Simulation summary

Calculations on LaFe3B4O12 (R32) with DFT-PBEsol (remark: not the ground state) yield a net moment of 0.75 μB per atom. Calculations on BeCe$_{2}$As$_{2}$Te (P-6m2) (under 4.5 GPa pressure) with DFT-PBEsol yield a lattice constant a of 4.292 Å, a lattice constant c of 10.58 Å, a density of 5.577 g/cm³, a mean distance to the nearest neighbour of 2.473 Å, a shortest distance from Be to its first shell of neighbours of 2.026 Å and a longest distance from Be to its first shell of neighbours of 2.026 Å.